NaLaTa2O7 [P4122] by r²SCAN → enthalpy of formation -3.21 eV/atom